First-principles data

Formula  Symmetry  Case  Functional  Energy relative to the unstrained cell [meV/atom]  Mean in-plane stress, positive in tension [GPa]
anatase TiO2  I41/amd  +3% biaxial strain in the (100) plane, other dimensions held  PBEsol  24.27  10.74
ordered Ge0.875Si0.125  Cmm2  +2% equibiaxial strain in (001)  r2SCAN  9.324  3.370
Ba3Ti2SnO9  P4/mmm  +1.6% equibiaxial strain in (100)  SevenNet-l3i5 (machine-learned potential)  6.230  4.442
OsCoSb4  P2/m  -1% equibiaxial strain in (001)  LDA  3.732  -3.024